1. wurtzite aluminum nitride, C at the N position next to B at the Al position (C_N–B_Al), charge +2, spin 1/2, about Cs symmetry, nucleus: Al with 3 N at 1.85 to 1.89 Å and 1 C at 2.33 Å, 2.33 Å from the atom with the most spin, mean of 2 alike: r2SCAN on HSE06 geometries quadrupole coupling eQVzz/h of ²⁷Al 15.0 MHz, net spin on the atom (in its Voronoi cell) 0.042 electrons
2. hafnon (hafnium silicate), Al at the Si position next to Al at the Si position (Al_Si–Al_Si), charge -1, spin 1/2, about Cs symmetry, nucleus: Al with 4 O at 1.70 to 1.81 Å, part of the defect, 1.81 Å from the atom with the most spin: DFT-HSE06 (remark: this charge is never the stable one; the sign means little, as η is near 1) quadrupole coupling eQVzz/h of ²⁷Al 13.3 MHz, field-gradient asymmetry η 0.90
3. α-Al2O3 in R-3c, C on Al's site next to Ca on Al's site, charge -1, spin 1/2, about C1 symmetry, nucleus: Al with 6 O at 1.83 to 1.97 Å, 2.7 Å from the atom with the most spin: PBEsol on HSE06 geometries (remark: the sign means little, as η is near 1) quadrupole coupling eQVzz/h of ²⁷Al -1.17 MHz
4. α-quartz silica, S at the O position next to Al at the Si position (S_O–Al_Si), charge +2, spin 1/2, about C1 symmetry, nucleus: Al with 4 O at 1.66 to 1.92 Å and 1 Si at 2.62 Å, part of the defect, 3.57 Å from the atom with the most spin: PBEsol on HSE06 geometries (remark: the sign means little, as η is near 1) quadrupole coupling eQVzz/h of ²⁷Al 18.3 MHz